Calculated properties

[HSE06 on r2SCAN geometries] amorphous In-Zn-O with In:Zn = 1:5, Zn atom (bonded to 4 O; 3.78 Å from the defect) at an O vacancy holding two H (charge +2; as one H on metal and a hydroxyl; the missing O was bonded to 2 In and 2 Zn; nearest metals Zn at 1.9 Å, Zn at 1.9 Å, In at 2.6 Å, In at 2.9 Å and Zn at 3.3 Å) (remark: such values missed their lab check; a learned potential made the glass): quadrupole coupling C_Q of ⁶⁷Zn = 14.6 MHz
[HSE06 on r2SCAN geometries] amorphous Ga-Zn-O with Ga:Zn = 1:5, Zn atom (bonded to 4 O; 4.00 Å from the defect) at an O vacancy holding two H (charge +2; as one H on metal and a hydroxyl; the missing O was bonded to 4 Zn; nearest metals Zn at 1.9 Å, Zn at 2.0 Å, Zn at 2.4 Å, Zn at 2.7 Å and Zn at 3.5 Å) (remark: such values missed their lab check; a learned potential made the glass): quadrupole coupling C_Q of ⁶⁷Zn = -22.2 MHz
[LAK on r2SCAN geometries] amorphous In-Zn-O with In:Zn = 1:3, Zn atom (bonded to 4 O; 2.34 Å from the defect) at an O vacancy holding two H (charge +2; as one H on metal and a hydroxyl; the missing O was bonded to 1 In and 3 Zn; nearest metals In at 1.9 Å, Zn at 2.2 Å, Zn at 2.2 Å, Zn at 2.3 Å and In at 3.3 Å) (remark: such values missed their lab check; a learned potential made the glass): quadrupole coupling C_Q of ⁶⁷Zn = 29.5 MHz